TiTaS (space group No. 129)
functional: r2SCAN+D3(BJ)
lattice parameter a: 3.292 Å
c-axis lattice parameter: 9.085 Å
crystal density: 8.797 g/cm³
mean nearest-neighbor separation: 2.505 Å
average bond length from S to its 5 closest atoms: 2.490 Å

MgCd₂Zn₂O₅ (space group No. 160), under biaxial strain of -1% in the (101̄0) plane
functional: hybrid DFT (HSE06)
lattice parameter a: 3.368 Å
c-axis lattice parameter: 41.48 Å
crystal density: 5.685 g/cm³
mean nearest-neighbor separation: 1.999 Å
minimum first-shell distance around Cd: 2.141 Å
longest Cd bond length in the first coordination shell: 2.184 Å

Ba2Er2O5 (space group C2/m), +0.75% biaxial strain in the (010) plane
functional: DFT (PBEsol)
lattice parameter a: 12.27 Å
unit-cell parameter b: 4.203 Å
c-axis lattice parameter: 7.039 Å
crystal density: 7.558 g/cm³
mean nearest-neighbor separation: 2.322 Å
minimum first-shell distance around O: 2.183 Å

Al₃N₂P (space group No. 156)
functional: DFT (r2SCAN)
lattice parameter a: 3.335 Å
c-axis lattice parameter: 16.52 Å
crystal density: 2.920 g/cm³
mean nearest-neighbor separation: 1.964 Å

Cu₂VS₄ (space group No. 111)
functional: r2SCAN+D3(BJ)
lattice parameter a: 5.357 Å
c-axis lattice parameter: 4.938 Å
crystal density: 3.589 g/cm³
mean nearest-neighbor separation: 2.194 Å
minimum first-shell distance around V: 2.167 Å
longest V bond length in the first coordination shell: 2.167 Å

Bi2Te3-type indium(III) telluride (space group No. 166), uniaxial [0001] strain of -1.2%
functional: r2SCAN+D3(BJ)
lattice parameter a: 4.276 Å
c-axis lattice parameter: 29.06 Å
crystal density: 6.632 g/cm³
mean nearest-neighbor separation: 2.931 Å
minimum first-shell distance around In: 2.879 Å
longest In bond length in the first coordination shell: 3.141 Å
lab value: In2Te3 (tetradymite type, R-3m): a = 4.27, c = 29.65 Å (high-pressure phase); unstrained In2Te3 (F-43m): density = 5.8 g/cm³

Pb₃SnS₄ (space group No. 38)
functional: r2SCAN+rVV10
lattice parameter a: 8.405 Å
unit-cell parameter b: 4.113 Å
c-axis lattice parameter: 11.71 Å
crystal density: 7.127 g/cm³
mean nearest-neighbor separation: 2.658 Å
minimum first-shell distance around Pb: 2.670 Å

Al₂PSb (space group No. 26)
functional: DFT (r2SCAN)
lattice parameter a: 4.099 Å
unit-cell parameter b: 7.117 Å
c-axis lattice parameter: 6.754 Å
crystal density: 3.484 g/cm³
mean nearest-neighbor separation: 2.452 Å
minimum first-shell distance around Al: 2.379 Å